First-principles data

Within DFT-r2SCAN, orthorhombic BaYCuS₃ (Cmcm) is found to have a static k value of 14.1.
2H-molybdenum(IV) selenide was studied in DFT-r2SCAN, where its electronic part of the relative permittivity (εel) equals 12.90. As measured, it has an electronic permittivity of 17.1 (2H, in the basal plane, infrared reflectivity).
ZrAl4C4 (P-3m1) was studied in DFT-r2SCAN, where its modulus of rigidity equals 131.6 GPa and its E equals 319 GPa.
Within DFT-r2SCAN, triclinic CaZn(SCN)₄ (P1̄) is found to have a cell volume per atom of 19.6 A^3/atom.
Within DFT-r2SCAN, monoclinic Na₂Sm₃O(BO₃)₃ (Cm) is found to have a cell volume per atom of 13.0 A^3/atom.
Within optB86b-vdW, InOOH-type scandium oxide hydroxide is found to have a cell volume per atom of 9.5 A^3/atom.
Within DFT-r2SCAN, monoclinic LuCo₃O₆ (C2/m) is found to have a formation energy from the elements of -1.95 eV/atom.
Within DFT-r2SCAN, the hydrogen interstitial in C16 Zr₂Ni is found to have a H–host binding energy for a single guest atom of 0.73 eV, a change in cell volume induced by one extra hydrogen atom of 2.9 Å^3 and a change in total cell magnetisation on addition of one hydrogen atom of 0.00 μB.